DFT results

Formula  Symmetry  Case  Functional  Remark  Result
F-terminated α-Al2O3(0001) (15.3 F/nm²)  -  reaction AlCl3* → Al vacancy + AlCl3(g) at a top Al atom (originally bonded to 3 O and 3 F), surface unit cell of 1.37 nm²  ωB97M-V//r²SCAN+rVV10  not checked against measurements; a state may be metastable  desorption energy of the etching product 1.68 eV
vacancy-compensated Si-doped Al0.75Sc0.25N in the layered hexagonal phase, kept flat, with 6.25% Si and 2.08% vacancies per cation site  -  stress-free, Al32Sc12Si3N48 SQS supercell, one configuration  DFT (LDA)  not checked against measurements  unit-cell parameter a 3.363 angstrom; unit-cell edge c 4.204 angstrom
cyclo[C(C(C)(CH3))CCC(C)CHCH] adsorbed on Ru(0001)  -  -  rev-vdW-DF2  -  net QTAIM charge on the adsorbate -1.30 e; adsorption-induced work function change at a coverage of one adsorbate per 1.59 nm² -0.54 eV; highest harmonic vibrational frequency of the adsorbate 3097 cm-1
C  Fd-3m, no. 227  vacancy-type Frank partial dislocation, Burgers vector 1/3⟨111⟩, line along ⟨110⟩, fault plane (111), core structure: 5/7 ring, with every atom fourfold, dipole array with cores 11 Å apart  DFT-r2SCAN  not checked against measurements  minimum C-C bond length in the core 1.44 angstrom; longest C–C bond length in the core 1.82 angstrom
methylated amorphous SiO2 with 2.8 Si-CH3/nm² and 1.4 OH/nm² (model of SiOCH)  -  tricarbonyl(trimethylenemethane)ruthenium adsorbed on a full inhibitor layer of acetic acid (bound by AcOH + OH* → C2H3O2* + H2O; 0.7 per nm²), 1.45 nm² surface unit cell  r²SCAN+rVV10  not checked against measurements; one patch of a glass that a learned potential made; the slab may have a lower form  ΔE_ads for the molecularly adsorbed state (negative = stable) -0.52 eV
pre-reaction complex for the gas-phase reaction MoOCl4 + Si(OOH)(OSiH3)3 → MoO(OOSi(OSiH3)3)Cl3 + HCl  -  singlet; second reactant: a molecular model of a hydroperoxide; surface modeled: silica  PBE0-D3(BJ)//ωB97X-D3(BJ)  not checked against measurements  298 K enthalpy referenced to the isolated reactants -54.7 kJ mol⁻¹
ferroelectric LiTaO3  R3c  interstitial As  DFT-HSE06  the guest may have taken a host atom's site  nearest-neighbour As–O distance, charge state +3 1.86 angstrom
zinc-blende AlAs  F-43m  interstitial H, in its lowest form at each charge  DFT-HSE06  it may have changed its form; not checked against measurements  change in defect formation energy at -2% biaxial strain in the (001) plane, most favorable orientation, charge state +1, Fermi level at the VBM 162 meV
a-InGaZnO (In:Ga:Zn = 1:1:4)  -  Ga atom (neighbours O at 1.79, 1.83, 1.87 and 1.91 Å; nearest metal Ga at 3.05 Å), quenched structure 2, no defects  DFT-r2SCAN  not checked against measurements; a learned potential made the glass  initial-state chemical shift of the Ga 1s binding energy from its mean in the defect-free film 0.20 eV
diamond cubic Si  Fd-3m, no. 227  Au(Si) center, defects of charge +1 at 1 × 10²⁰ cm⁻³, no scattering by free electrons or holes  PBEsol (partly with r²SCAN force constants) + T-matrix and Boltzmann transport  the same calculation in r2SCAN missed its lab check on dopants that give free carriers; rough, as its electronic state depends on the k-points; the force constants are rough; sensitive to a small gap between the defect's levels  avg. phonon-defect relaxation rate 1/τ_def (f = 1 THz) 410 ns⁻¹; avg. phonon-defect relaxation rate 1/τ_def (f = 1.5 THz) 120 ns⁻¹; avg. phonon-defect relaxation rate 1/τ_def (f = 2 THz) 420 ns⁻¹; avg. phonon-defect relaxation rate 1/τ_def (f = 3 THz) 140 ns⁻¹; avg. phonon-defect relaxation rate 1/τ_def (f = 4 THz) 130 ns⁻¹; avg. phonon-defect relaxation rate 1/τ_def (f = 6 THz) 120 ns⁻¹
t-phase (P42/nmc) Hf0.5Zr0.5O2 with Al and Sc dopants on 3.12% and 3.12% of the cation sites and compensating vacancies on 1.56% of the O sublattice  -  stress-free, Hf15Zr15AlScO63 SQS supercell, one configuration  DFT-r2SCAN  not checked against measurements; the tetragonal cell is distorted, and is tetragonal only on average  shortest cell edge in the pseudocubic setting 5.072 angstrom; intermediate pseudocubic lattice constant 5.083 angstrom; longest pseudocubic lattice parameter 5.195 angstrom
Ga2O3 with an amorphous structure  -  O atom (bonded to 4 Ga; 3.42 Å from the defect) at interstitial H (charge -1; as a hydroxyl; nearest metals Ga at 2.4 Å, Ga at 2.7 Å, Ga at 2.8 Å, Ga at 2.9 Å and Ga at 3.1 Å)  DFT-r2SCAN  such values missed their lab check; a learned potential made the glass; metals trap two of the electrons, and in HSE06 such forms are almost never as stable as charge +1  ¹⁷O quadrupole coupling C_Q (eQV_zz/h) -4.37 MHz; quadrupolar asymmetry 0.32
ZrO2 in space group Pca2₁ (No. 29)  -  epitaxially strained to the (111) plane of the polar phase at +3% biaxial strain, in its own lowest-energy orientation  HSE06 on r²SCAN+rVV10 geometries  not checked against measurements  HOMO offset relative to the polar Pca2_1 film, with levels aligned at the anions 0.00 eV; ΔEC relative to the polar Pca21 film (aligned at the anions) 0.00 eV
SiClF3 adspecies on the Si termination of tetragonal WSi2(112)  -  -  r²SCAN+rVV10//rev-vdW-DF2  the same calculation in rev-vdW-DF2 missed its lab check on binding energies  ΔG of adsorption at 200 °C and a pressure of 10 Pa, harmonic adsorbate model 0.85 eV; ΔG of adsorption at 300 °C and a pressure of 10 Pa, harmonic adsorbate model 1.07 eV; ΔG of adsorption at 400 °C and a pressure of 10 Pa, harmonic adsorbate model 1.30 eV
bare molybdenum(110)  -  reaction MoCl5 → MoCl4* + Cl* at a full inhibitor layer of trichloro(propyl)silane (bound by Si(nPr)Cl3 → SiC3H7* + 3 Cl*; 2.0 per nm²), less one molecule per cell,, in-plane cell area 1.54 nm², pressure of the gas 10 Pa  transition-state theory on rev-vdW-DF2//r²SCAN+rVV10  not checked against measurements; an unconfirmed saddle; its electronic state is in doubt; the inhibitors move aside, over an unknown barrier; the product can fall back, so it assumes a further step that takes 1 s; the reference layer relaxed to a lower form; with estimated vibrations  log10 of net reaction events per site per second at 250 °C, disregarding competing reactions 2.9; log10 of net reaction events per site per second at 400 °C, disregarding competing reactions 2.2; log10 of net reaction events per site per second at 550 °C, disregarding competing reactions 1.8
gas-phase reaction WCl4(NH2)2 → WCl3(NH2)2 + Cl  -  -  a collision-limit estimate on PBE0-D3(BJ)  not checked against measurements  upper limit of log10 k∞ (k∞ in s⁻¹) at 200 °C -5.5; upper limit of log10 k∞ (k∞ in s⁻¹) at 300 °C -1.4; upper limit of log10 k∞ (k∞ in s⁻¹) at 400 °C 1.4
gaseous PbH2  -  name: lead dihydride  ωB97X-D3(BJ)  -  zero-point energy EZP 0.254 eV
adsorbate-free TiN(100)  -  ordered monolayer of the thiol C8H18S (R-SH → RS* + ½ H2, R = octyl), 3.2 molecules/nm², 2 per cell  rev-vdW-DF2  this kind of calculation missed its lab check; such tilts were far too large  average chain tilt angle with respect to the surface normal 55 degrees
magnesium and tantalum co-doped GaN, rocksalt phase, at 33.3% and 16.7% of the cation sites, respectively  -  stress-free, Ga24Mg16Ta8N48 SQS supercell, one configuration  r²SCAN+rVV10  -  average volume per cation 19.86 Å^3
isolated neutral Rb–Te diatomic system  -  for the lowest-energy unrestricted determinant found  scalar-relativistic r²SCAN  -  N↑ − N↓ at 0.3 Å separation 3; N↑ − N↓ at 0.35 Å separation 3; N↑ − N↓ at 0.4 Å separation 1; N↑ − N↓ at 0.45 Å separation 3; N↑ − N↓ at 0.5 Å separation 7; N↑ − N↓ at 0.6 Å separation 3
Ti5Si3  P63/mcm, no. 193  Al(Si) center, rich limits from the elemental reference phases or the onset of spontaneous vacancy formation, neglecting secondary compound phases  PBEsol on r²SCAN geometries  not checked against measurements  Al impurity formation energy in the Ti-rich limit, referenced to bulk Al -0.67 eV; Al impurity formation energy in the Si-rich limit, referenced to bulk Al 1.57 eV
O3(ads) → O2(ads) + O(ads) on MeCp-covered Ir(111) (1.2 MeCp/nm²)  -  1.61 nm² surface supercell  RPBE//rev-vdW-DF2  not checked against measurements; an adsorbed state may be short-lived; it may split as it lands  reaction energy E_rxn, non-interacting separate adsorbates -1.97 eV
I adlayer on the mixed Ni/Si-terminated NiSi(111) surface  -  1.16 nm² surface supercell  rev-vdW-DF2  not checked against measurements  adsorbate formation energy averaged over the layer, 0.9 nm⁻², with the chemical potential set by I2(g) -1.68 eV; adsorbate formation energy averaged over the layer, 1.7 nm⁻², with the chemical potential set by I2(g) -1.69 eV; adsorbate formation energy averaged over the layer, 2.6 nm⁻², with the chemical potential set by I2(g) -1.70 eV; adsorbate formation energy averaged over the layer, 3.5 nm⁻², with the chemical potential set by I2(g) -1.55 eV; adsorbate formation energy averaged over the layer, 4.3 nm⁻², with the chemical potential set by I2(g) -1.48 eV; adsorbate formation energy averaged over the layer, 5.2 nm⁻², with the chemical potential set by I2(g) -1.41 eV
dissociative (e,2e) ionization of gas-phase Co(SiCl3)(CO)3 to CO⁺ and neutral Co(SiCl3)(CO)2  -  -  PBE0-D3(BJ)//ωB97X-D3(BJ)  not checked against measurements; the double hybrid and the other functionals disagree; a ground state's spin is unsure  Eth (thermochemical, 0 K) 15.37 eV
2H-AlN  -  Re(Al) center  r²SCAN with HSE06 band edges  spin-orbit coupling matters here, and is left out; less sure for a partly filled d or f shell; the host's gap may be too narrow  transition level ε(2-/1-) measured from the VBM 4.98 eV; transition level ε(2-/1-) measured down from the CBM 0.62 eV
clean GaN(10-10)  -  reaction Zn (adatom) + Ga (top layer) → Zn (top layer) + Ga (adatom) (incorporation of an adatom), 1.32 nm² cell  r²SCAN+rVV10  not checked against measurements  incorporation energy (negative if favourable) -0.11 eV
dissociative ionization of gaseous SO(OH) to SO⁺ + OH + 2e⁻ by electron impact  -  -  r²SCAN-D4//ωB97X-D3(BJ)  not checked against measurements  Eth (thermochemical, 0 K) 13.39 eV
a-InGaZnO (In:Ga:Zn = 1:1:2)  -  18 non-hydroxyl O atoms (those within 4 Å of the defect) at an O vacancy holding two H (charge +2; as one H on metal and a hydroxyl; the missing O was bonded to 3 In and 1 Zn; nearest metals Zn at 1.9 Å, In at 2.0 Å, In at 2.3 Å, In at 2.9 Å and Zn at 3.7 Å)  DFT-r2SCAN  not checked against measurements; a learned potential made the glass; without the cell's charged background, about 0.2 eV higher per unit of positive charge  mean O 1s binding energy shift in the initial-state approximation, relative to the same atoms without the defect 0.19 eV
RhTe  P63/mmc, no. 194  -  PBEsol + Boltzmann transport  the same calculation in r2SCAN missed its lab check  phonon-limited electron mean free path at 295 K along the a axis, calculated as ρλ divided by the phonon-limited resistivity 5.13 nm; electron mean free path in the c direction at 295 K, as the ρλ product over the electron-phonon resistivity 3.98 nm; λe along a (current-weighted, T = 295 K) 5.27 nm; current-weighted electron mean free path along the c axis at 295 K 4.62 nm
Cl substituting for Al at the coincidence interface of RuAl(110) with Ti(0001)  -  substituting on the most open Al site, one solute atom per 1.26 nm², matched at 10:18 surface cells, rotated by 5.3°, Ti strained by -2.2% and -4.2%  DFT-r2SCAN  not checked against measurements; an idealized interface, with no sites tried inside the Ti  E_seg vs. substitutional solute in bulk RuAl (E_seg < 0: segregation favored) -1.02 eV
gas-phase reaction AlH2(EtCp) → AlH + cyclo[C(CH2CH3)CHCH2CHCH]  -  -  ωB97M-V//PBE0-D3(BJ)  this method missed its lab check on main-group barriers; a bond opens before this saddle, over an unknown barrier  enthalpy of activation at 298 K for a single step 207.5 kJ mol⁻¹
gas-phase reaction WPhF5 → WF5 + Ph  -  -  CCSD(T)//PBE0-D3(BJ)  not checked against measurements  enthalpy of bond dissociation at 298 K 242.5 kJ mol⁻¹